DFT results

We ran r2SCAN+rVV10 on C6H8CdN10O4 [C2/c] and found that its hole density of states mass is 16 m_e, its effective density of valence states at 300 K is 1.5e+21 per cm³ and its distance to the next valence band is 0.00 eV.
When Ag2MgP2S6 [C2/c] is calculated with r2SCAN+rVV10, the hole density of states mass is 2.3 m_e, the effective density of valence states at 300 K is 9e+19 per cm³ and the distance to the next valence band is 0.00 eV.
When triclinic AgC₃N₂H₆S [P-1] is calculated with r2SCAN+rVV10, the hole density of states mass is 5.6 m_e, the effective density of valence states at 300 K is 3.4e+20 per cm³ and the distance to the next valence band is 0.12 eV.
When monoclinic Ge₂P₂S₆ [Pc] is calculated with r2SCAN+rVV10, the hole density of states mass is 2.0 m_e, the effective density of valence states at 300 K is 7.1e+19 per cm³ and the distance to the next valence band is 0.01 eV.